r2SCAN-D4/SMD//B3LYP-D4 with 12 explicit outer waters run on formation of [Ce(C6H8N3O2)(H2O)7]²⁺ from [Ce(H2O)8]³⁺ and C6H8N3O2⁻ in aqueous solution with release of H2O, ligand, in any protonation state: L-histidinate (remark: the same calculation in ωB97M-V/SMD missed its lab check; the method's mean absolute error on like measurements is 2.9 log units; Ce's f orbital was held fixed, which can move it by several kJ/mol) finished: log₁₀ K_bind (25 °C) = 4.5
DFT (r2SCAN) run on RhAl (rhodium aluminide) (Pm-3m), V_Rh–I complex, I coordinated by 8 Al and 6 Rh finished: ħω_min of the three I normal modes (frozen host) = 17 meV, I LVM energy (middle of 3 modes, fixed host) = 17 meV, highest of the three localised-mode energies of iodine (frozen host) = 17 meV
harmonic transition-state theory on rev-vdW-DF2 run on dissociation of SiH2Cl2* into SiH2Cl* and Cl* on the Si-terminated Mo3Si(110) surface precovered with 8.9 Si atoms/nm², in-plane cell area 1.35 nm² (remark: this method missed its lab check on clean surfaces' barriers) finished: base-10 logarithm of the forward reaction rate constant in s⁻¹ at 200 °C = 5.3, base-10 logarithm of the forward reaction rate constant in s⁻¹ at 300 °C = 6.4, base-10 logarithm of the forward reaction rate constant in s⁻¹ at 400 °C = 7.2, log₁₀(k_−1/s⁻¹), reverse step, per site with θ = 1 for each reacting adsorbate, T = 300 °C = -0.2, log10 γ at 300 °C, γ = reaction probability per gas-surface collision = -5.6
LAK on r2SCAN geometries run on In-Zn-O in the amorphous phase (In:Zn at. ratio 2:1), O atom (neighbours In at 2.07 Å (which has 6 O), In at 2.17 Å (6 O), In at 2.18 Å (5 O), In at 2.30 Å (5 O); 3.93 Å from the defect) at an O vacancy holding one H (charge -1; as H on metal; the missing O was bonded to 4 In; nearest metals In at 2.0 Å, In at 2.2 Å, In at 2.3 Å, In at 2.6 Å and Zn at 3.5 Å) (remark: such values missed their lab check; a learned potential made the glass; it may ionize in a larger cell; metals trap two of the electrons, and in HSE06 such forms are almost never as stable as charge +1) finished: ¹⁷O quadrupolar coupling constant C_Q = -2.06 MHz, η (EFG) = 0.60
r2SCAN with half a core hole run on amorphous InGaZnO_x (In/Ga/Zn molar ratio 1/3/2), O atom (neighbours Ga at 1.82 Å (which has 4 O), Zn at 2.04 Å (4 O), In at 2.07 Å (5 O)), non-defective cell, melt-quench realization 7, spectrum broadened by 1 eV, photon energies calibrated using the experimental ZnO peak (remark: such values missed their lab check; a learned potential made the glass) finished: oxygen K-edge XAS onset (0.25 Mb cross-section threshold) = 531.57 eV, center of mass of the O K-edge XAS spectrum between 528 and 548 eV = 538.91 eV, location of the 1st of 4 maxima in the O K-edge absorption cross-section = 534.0 eV, absorption peak position E_peak at the O K edge (peak 2 of 4) = 537.1 eV, O K-edge XANES peak position (peak 3 of 4) = 539.5 eV, 4th peak energy in O K-XANES (of 4 peaks) = 546.1 eV
r2SCAN+rVV10 run on hydroxylated m-HfO2(001) at a bridging OH coverage of 7.6 nm⁻², C atom (in C11H24HfN3; bonded to 3 H and N; C-N 1.46 Å; one of 4 alike) of reacted HfCp(NMe2)3 (turned into C11H24HfN3 (with H from the slab, on Hf and O)), 0.95 nm⁻² coverage (remark: other products may be lower) finished: minimum C–H bond length = 1.09 Å, longest C–H bond length = 1.10 Å, height relative to the topmost heavy atom of the surface before adsorption = 2.2 Å
DFT-PBEsol run on polar orthorhombic (Pca21) Hf0.5Zr0.5O2 with Si on 3.12% of the cation sites and Ce on 3.12% of the cation sites, stress-free, one quasi-random Hf15Zr15SiCeO64 cell, uniform polarization reversal with oxygen crossing the cation planes, through Pbcm (remark: the same calculation in r2SCAN+rVV10 missed its lab check; real films switch at far lower fields) finished: intrinsic E_c from the steepest slope of the path (forward) = 23.5 MV/cm, ideal coercive field from the steepest point of the switching energy profile, backward = 18.6 MV/cm
r2SCAN+rVV10 run on wurtzite ZnO alloyed with Na and Y at 8.33% and 8.33% of the cation sites, respectively, cell and ions relaxed to zero stress, single Zn40Na4Y4O48 SQS cell finished: mean interatomic distance from Y to its bonded neighbors = 2.153 Å
transition-state theory on rev-vdW-DF2 run on a single Bi adatom on Si(100)-(2×1), with one H on each dimer atom (remark: the same calculation in r2SCAN+rVV10 missed its lab check on barriers; the prefactor is assumed, and may be tenfold off) finished: hopping rate per path in the easiest direction at 25 °C = 9.4e-17 s⁻¹, hopping rate per path in the easiest direction at 100 °C = 7.3e-11 s⁻¹, hopping rate per path in the easiest direction at 250 °C = 0.00041 s⁻¹, hopping rate per path in the easiest direction at 400 °C = 2.4 s⁻¹
DFT (r2SCAN) run on interstitial O near the interface of amorphous HfO2 on amorphous In3GaZn2O8, 1.0 Å into the amorphous HfO2 from interface 1, bonded to 2 Hf + 1 O + 1 Zn at charge +2, bonded to 1 Hf + 1 In + 1 Zn at charge -2 (remark: one site in one model; includes a wider rearrangement of the stack; the defect moves or rebonds away from this site; not converged with the cell's size; the same calculation in HSE06 missed its lab check) finished: Hubbard U of the defect level, U_eff, with q = +1 as the middle charge state = 0.87 eV
rev-vdW-DF2 run on CH3C(CH2)CH2 on the Al-terminated (100) surface of NiAl finished: closest C(ads)–Al(surf) contact = 2.02 Å, length of the longest C-C bond within the adsorbed species = 1.55 Å
r2SCAN on r2SCAN+rVV10 geometries run on bare Al(111), surface Al atom (bonded to 9 Al, and to Co of the adsorbate; 0.2 Å above the adsorbate-free surface's top heavy atom; one of 3 alike) beside the adsorbed product of the step CoCp(CO)2 → Co(C5H5)(CO)* + CO*, coverage 0.91 per nm² (remark: the product may have lower forms) finished: Al Bader charge (ground state) = 0.54 e, atoms-in-molecules (AIM) charge on Al with the core vacancy present and its charge counted = -0.92 e, max–min spread in initial-state Al 2p3/2 chemical shifts among like atoms = 0.11 eV